According to DFT (r2SCAN), an Sb atom dissolved interstitially in amorphous Si3N4 (charge state q = 0, lowest-energy site per supercell, averaged over supercells) (remark: not checked against measurements; a learned potential made the glass; charge or spin leaves the guest in some cells; the guest binds to a flaw of the glass in some cells) has a solution energy relative to a free antimony atom of 0.66 eV.